Computed values

[HSE06] α-alumina, C-for-O substitution complexed with a Zn-for-Al substitution (C_O–Zn_Al), charge 0, spin 1/2, about C1 symmetry, nucleus: Al with 5 O at 1.85 to 1.99 Å and 1 C at 2.04 Å, 2.04 Å from the atom with the most spin (remark: this charge is never the stable one): e²qQ/h of ²⁷Al = -5.35 MHz, EFG asymmetry (V_xx − V_yy)/V_zz = 0.53, atomic spin population (Voronoi partitioning) = 0.032 electrons, spin-up minus spin-down s occupation in the atom's PAW sphere = 0.006 electrons, spin-up minus spin-down p occupation in the atom's PAW sphere = 0.012 electrons, N_d↑ − N_d↓ in the atom's PAW sphere = 0.007 electrons
[DD-PBE0 on HSE06 geometries] aluminum nitride, Sc-for-Al substitution complexed with a N vacancy defect (Sc_Al–v_N), charge -1, spin 1, about Cs symmetry, nucleus: Al with 4 N at 1.86 to 1.93 Å, 3.05 Å from the atom with the most spin: e²qQ/h of ²⁷Al = 3.68 MHz, atomic spin population (Voronoi partitioning) = 0.048 electrons